Compound, Case, Method, Remark, Result
gas-phase addition of BCl3 to MoO2Br2 to form MoO(BCl2O)Br2Cl, -, PBE0-D3(BJ)//ωB97X-D3(BJ), not checked against measurements, ΔH‡(298 K) relative to separated reactants on the singlet surface 3.7 kJ/mol
gas-phase reaction Ir(Me-amd)(CO)2 + SiH4 → IrH(Me-amd)(SiH3)(CO)2, "Me-amd: N,N'-dimethylacetamidinate", PBE0-D3(BJ)//ωB97X-D3(BJ), the same calculation in ωB97M-V missed its lab check on activation energies, ΔH‡(298 K) relative to separated reactants on the singlet surface 35.6 kJ/mol
the gas-phase protolysis Pt(MeCp)(CH3)3 + HI → Pt(CH3)3I + MeCpH, MeCpH: 1-methylcyclopentadiene, r2SCAN-D4//ωB97X-D3(BJ), the same calculation in ωB97M-V missed its lab check on activation energies, ΔH‡(298 K) relative to separated reactants on the singlet surface 32.7 kJ/mol
gas-phase reaction Zn(C2H5)Br → ZnHBr + C2H4, -, rev-vdW-DF2//PBE0-D3(BJ), the same calculation in ωB97M-V missed its lab check on main-group barriers, activation enthalpy at 298 K (one step) 204.3 kJ/mol